formula & space group & system & method & mean in-plane tensile surface stress [N/m] \\
\hline
trigonal Cs₂HfF₆ & P3̄m1, trigonal & (101̄0) surface, terminated by Cs over F & r2SCAN & 0.2 \\
tetragonal WMo₅Al₂ & P4̄m2, tetragonal & (001) surface, terminated by half a layer of Mo over Mo₂Al & r2SCAN & 2.3 \\
rhombohedral AgIrF₆ & R3̄, rhombohedral & (011̄2) surface, terminated by F over 2 F & r2SCAN & 0.3 \\
orthorhombic CuCrZrS₄ & Imma, orthorhombic & (011) surface, terminated by half a layer of Cr over Cu & r2SCAN & -0.5 \\
orthorhombic LaMg₄Rh & Pmma, orthorhombic & (001) surface, terminated by La over 2 Mg & r2SCAN & 1.7 \\
monoclinic WO₂ & - & (100) surface, terminated by O over W & r2SCAN+U & 5.4 \\
orthorhombic SrPd₂Al₅ & Immm, orthorhombic & (011) surface, terminated by half a layer of Sr over Al & r2SCAN & 1.1 \\
CuInSeS & Cc & (010) surface, ending in Se over In & r2SCAN & 0.2 \\
cubic Ba₂CoUO₆ & Fm3̄m, cubic & (111) surface, terminated by half a layer of Co over BaO₃ & r2SCAN+U & -1.0 \\
orthorhombic Mg₆Ge₂Si & Immm, orthorhombic & (110) surface, terminated by 3 Mg over Ge₂Si & r2SCAN & 0.6 \\
rhombohedral Sc₈C₄N & R3̄m, rhombohedral & (0001) surface, terminated by half a layer of N over 3 Sc & r2SCAN & -1.4 \\
tetragonal NbO₂ & I4₁/amd, tetragonal & (103) surface, terminated by NbO over O & r2SCAN & -0.9 \\